Crystal, System, Theory, Remark, Result
amorphous SiO2 surface bearing 4.1 OH groups per nm², "reaction O-H* + MoCl5 → O-MoCl4* + HCl at a full inhibitor layer of phenylphosphonic acid (bound by PhPO3H2 + OH* → PC6H6O3* + H2O; 3.4 per nm²), A = 1.45 nm², P = 10 Pa", transition-state theory on r²SCAN+rVV10, "not checked against measurements; from a constrained structure, not a true saddle; one patch of a glass that a learned potential made; the final products' energy is unknown; the slab has a lower form; with estimated vibrations", "base-10 logarithm of the per-site net rate in s⁻¹ at 250 °C, assuming no competing reactions -35.1; base-10 logarithm of the per-site net rate in s⁻¹ at 400 °C, assuming no competing reactions -27.4; base-10 logarithm of the per-site net rate in s⁻¹ at 550 °C, assuming no competing reactions -22.5"
"NH2/NH-terminated amorphous Si3N4 (4.3 NH2/nm², 4.3 NH/nm²)", "reaction N-H* + WF6 → N-WF5* + HF at a full inhibitor layer of acetic acid (bound by AcOH + NH2* → C2H3O2* + NH3; 4.3 per nm²), less one molecule per cell,, A = 1.16 nm², P = 10 Pa", transition-state theory on HSE06-D3(BJ)//r²SCAN+rVV10, not checked against measurements; its edge-sharing tetrahedra may be unusually reactive; one patch of a glass that a learned potential made; the slab has a lower form; with estimated vibrations, "base-10 logarithm of the per-site net rate in s⁻¹ at 250 °C, assuming no competing reactions -5.2; base-10 logarithm of the per-site net rate in s⁻¹ at 400 °C, assuming no competing reactions -4.1; base-10 logarithm of the per-site net rate in s⁻¹ at 550 °C, assuming no competing reactions -3.4"
bare (0001) face of ruthenium, "reaction Ru(chd)(CO)3 → Ru(chd)(CO)3* (between the inhibitors; Ru(chd)(CO)3 = tricarbonyl(1,3-cyclohexadiene)ruthenium) at a full inhibitor layer of butanal (bound by butanal → C4H7O* + ½ H2; 3.8 per nm²), less one molecule per cell,, A = 1.57 nm², P = 10 Pa", transition-state theory on rev-vdW-DF2//r²SCAN+rVV10, "not checked against measurements; from a constrained structure, not a true saddle; the inhibitors move aside, over an unknown barrier; the top may be a constrained point on the way into the layer; with estimated vibrations", "base-10 logarithm of the per-site net rate in s⁻¹ at 150 °C, assuming no competing reactions -5.6; base-10 logarithm of the per-site net rate in s⁻¹ at 250 °C, assuming no competing reactions -5.2; base-10 logarithm of the per-site net rate in s⁻¹ at 350 °C, assuming no competing reactions -4.9"
amorphous Al2O3 surface bearing 7.2 OH groups per nm², "reaction [C2H5O]* + MoCl5 → Cl* + [C2H5O]MoCl4 at a full inhibitor layer of ethanol (bound by EtOH + OH* → C2H5O* + H2O; 5.4 per nm²), less one molecule per cell,, A = 1.11 nm², P = 10 Pa", transition-state theory on optB88-vdW//r²SCAN+rVV10, not checked against measurements; in the adsorbed product the ligand only bridges to the surface; no saddle was found; one patch of a glass that a learned potential made; the products lie above the transition state; the slab has a lower form; with estimated vibrations, "base-10 logarithm of the per-site net rate in s⁻¹ at 250 °C, assuming no competing reactions 1.8; base-10 logarithm of the per-site net rate in s⁻¹ at 400 °C, assuming no competing reactions 2.6; base-10 logarithm of the per-site net rate in s⁻¹ at 550 °C, assuming no competing reactions 2.9"
bare W(110), "reaction Ru(EtCp)2 → Ru(EtCp)* + EtCp* (Ru(EtCp)2 = bis(ethylcyclopentadienyl)ruthenium) at a full inhibitor layer of pyridine (bound by pyridine → C5H4N* + ½ H2; 4.7 per nm²), less one molecule per cell,, 1.48 nm² cell, gas at 10 Pa", transition-state theory on r²SCAN+rVV10, "not checked against measurements; a product has no bond to the surface, and might desorb; a spectator ligand has slipped on or left its metal; from a constrained structure, not a true saddle; the inhibitors move aside, over an unknown barrier; the true top may be higher; with estimated vibrations", "base-10 logarithm of the per-site net rate in s⁻¹ at 150 °C, assuming no competing reactions -16.6; base-10 logarithm of the per-site net rate in s⁻¹ at 250 °C, assuming no competing reactions -13.5; base-10 logarithm of the per-site net rate in s⁻¹ at 350 °C, assuming no competing reactions -11.5"
clean TiN(100), "reaction MoOCl4 → MoOCl3* + Cl* at a full inhibitor layer of acetylacetone (enol) (bound by Hacac → C5H7O2* + ½ H2; 3.4 per nm²), A = 1.78 nm², P = 10 Pa", transition-state theory on rev-vdW-DF2//r²SCAN+rVV10, "not checked against measurements; a product has no bond to the surface, and might desorb; each molecule is taken to wait as the bound ion; its electronic state is in doubt; the adsorbed precursor is ionized, so this holds only at about one per cell; the product can fall back, so it assumes a further step that takes 1 s; with estimated vibrations", "base-10 logarithm of the per-site net rate in s⁻¹ at 250 °C, assuming no competing reactions -6.9; base-10 logarithm of the per-site net rate in s⁻¹ at 400 °C, assuming no competing reactions -5.7; base-10 logarithm of the per-site net rate in s⁻¹ at 550 °C, assuming no competing reactions -5.2"
amorphous HfO2 surface bearing 6.7 OH groups per nm², "reaction O-[C6H11]* + HfCl4 → O-HfCl3* + [C6H11]Cl at a full inhibitor layer of 3-hexyne (bound by hexyne + H* → C6H11*; 2.5 per nm²), less one molecule per cell,, A = 1.19 nm², P = 10 Pa", transition-state theory on rev-vdW-DF2//r²SCAN+rVV10, not checked against measurements; one patch of a glass that a learned potential made; with estimated vibrations, "base-10 logarithm of the per-site net rate in s⁻¹ at 150 °C, assuming no competing reactions -7.1; base-10 logarithm of the per-site net rate in s⁻¹ at 250 °C, assuming no competing reactions -3.4; base-10 logarithm of the per-site net rate in s⁻¹ at 350 °C, assuming no competing reactions -2.6"